Task: estimate the GLLB-SC result for GeSiO4 in Cmmm (uniaxial [100] strain of -0.8%).
Answer: hole effective mass m_h* harmonically averaged over directions 1.516 m₀

Task: estimate the r2SCAN+D3(BJ)-ATM result for Cu2In2SeS3 in C2.
Answer: hole effective mass m_h* harmonically averaged over directions 0.263 m₀

Task: estimate the DFT (PBEsol) result for AgGaSeS in I212121 ((001) in-plane biaxial strain of -2%).
Answer: hole effective mass m_h* harmonically averaged over directions 0.228 m₀, E(ε) − E(0) 3.721 meV atom⁻¹ and direction-averaged in-plane stress σ_ip (positive for tension) -1.280 GPa

Q: What does DFT (PBEsol) give for delafossite CuRhO2 in R-3m (-0.8% uniaxial strain along [1-100]) (remark: doubtful)?
A: The hole effective mass m_h* harmonically averaged over directions is 1.905 m₀.